DFT results

The reaction O-H* + Hf(NMe2)4 → O-Hf(NMe2)3* + HNMe2 (Hf(NMe2)4 = tetrakis(dimethylamido)hafnium) at a full inhibitor layer of benzotriazole (bound by benzotriazole + OH* → C6H4N3* + H2O; 4.2 per nm²), less one molecule per cell, on amorphous HfO2 with 6.7 OH per nm² (1.19 nm² cell, gas at 10 Pa) was studied in transition-state theory on r²SCAN+rVV10 (remark: not checked against measurements; a lower path may exist; a surface atom is drawn up, over an unknown barrier; an unconfirmed saddle; one patch of a glass that a learned potential made; with estimated vibrations), where its log10 of the prefactor of the reaction from the adsorbed state in s⁻¹ (250 °C) equals 9.9 and its log10 of the rate constant of the reaction from the adsorbed state in s⁻¹ (250 °C) equals -12.7.